Calculated properties

When a Ga atom (bonded to 4 O at 1.78 to 1.97 Å) in amorphous InGaZnO4 of low density (5.53 g/cm³) (defect-free, quenched sample 8) is calculated with LAK on r²SCAN geometries (remark: such values missed their lab check; a learned potential made the glass; the sign means little, as η is near 1), the quadrupole interaction constant C_Q of the ⁷¹Ga nucleus is -21.5 MHz. When a Ga atom (bonded to 4 O at 1.81 to 1.90 Å) (the higher in coupling of 2 such) in amorphous In-Ga-Zn oxide (In:Ga:Zn = 1:3:2) (defect-free, quenched sample 7) is calculated with r²SCAN with semicore states (remark: such values missed their lab check; a learned potential made the glass), the quadrupole interaction constant C_Q of the ⁷¹Ga nucleus is 21.3 MHz. When a Ga atom (bonded to 4 O at 1.84 to 1.93 Å) in amorphous indium gallium zinc oxide with an atomic ratio of In:Ga:Zn = 2:1:1 (defect-free, quenched sample 6) is calculated with LAK on r²SCAN geometries (remark: such values missed their lab check; a learned potential made the glass), the quadrupole interaction constant C_Q of the ⁷¹Ga nucleus is 21.4 MHz. When a Ga atom (bonded to 4 O at 1.82 to 1.97 Å) in glassy Ga2O3 (defect-free, quenched sample 2) is calculated with HSE06 on r²SCAN geometries (remark: such values missed their lab check; a learned potential made the glass), the quadrupole interaction constant C_Q of the ⁷¹Ga nucleus is 25.1 MHz. When a Ga atom (bonded to 5 O; 4.00 Å from the defect) at interstitial H (charge -1; as H on metal; nearest metals In at 1.8 Å, Zn at 1.9 Å, In at 2.7 Å, Zn at 2.8 Å and Zn at 3.6 Å) in amorphous indium gallium zinc oxide with an atomic ratio of In:Ga:Zn = 5:1:3 is calculated with HSE06 on r²SCAN geometries (remark: such values missed their lab check; a learned potential made the glass; usually not the lowest form at this charge), the quadrupole interaction constant C_Q of the ⁷¹Ga nucleus is -26.3 MHz. We ran LAK on r²SCAN geometries on a Ga atom (bonded to 5 O; 3.57 Å from the defect) at interstitial H (charge -1; as a hydroxyl; nearest metals Ga at 2.2 Å, Zn at 2.2 Å, Ga at 2.5 Å, Zn at 2.6 Å and In at 3.1 Å) in amorphous indium gallium zinc oxide with an atomic ratio of In:Ga:Zn = 4:2:3 (remark: such values missed their lab check; a learned potential made the glass; metals trap two of the electrons, and in HSE06 such forms are almost never as stable as charge +1; includes a lasting rearrangement of the glass) and found that its quadrupole interaction constant C_Q of the ⁷¹Ga nucleus is -11.4 MHz.